Task: estimate the PBE0-D3(BJ)//ωB97X-D3(BJ) result for the reactant complex of the gas-phase ligand exchange Cu(iPr-amd) + TiCl4 → CuCl + Ti(iPr-amd)Cl3 (singlet; iPr-amd: N,N'-diisopropylacetamidinate) (remark: not checked against measurements).
Answer: enthalpy minus the summed enthalpies of the isolated reactants, all at 298 K -113.3 kJ/mol

Q: What does ωB97M-V//ωB97X-D3(BJ) give for the reactant complex of the gas-phase ligand exchange TaHCl4 + BH3 → TaH2Cl3 + BH2Cl (singlet) (remark: not checked against measurements)?
A: The enthalpy minus the summed enthalpies of the isolated reactants, all at 298 K is -128.2 kJ/mol.